With scalar-relativistic Hartree-Fock, we obtain for an isolated pair of neutral Os and Hg atoms (lowest electronic state found, spin-unrestricted) (remark: unlike r2SCAN's) a number of excess majority-spin electrons at a distance of 0.7 Å of 2, a number of excess majority-spin electrons at a distance of 1.4 Å of 4 and a number of excess majority-spin electrons at a distance of 1.8 Å of 4.
Calculations on an isolated system of one neutral lanthanum atom and one neutral rhenium atom (lowest electronic state found, spin-unrestricted) with scalar-relativistic r2SCAN yield a number of excess majority-spin electrons at a distance of 1.2 Å of 0.00, a number of excess majority-spin electrons at a distance of 1.3 Å of 0.00, a number of excess majority-spin electrons at a distance of 1.4 Å of 0.00, a number of excess majority-spin electrons at a distance of 1.5 Å of 0.00, a number of excess majority-spin electrons at a distance of 1.6 Å of 0.00 and a number of excess majority-spin electrons at a distance of 1.8 Å of 2.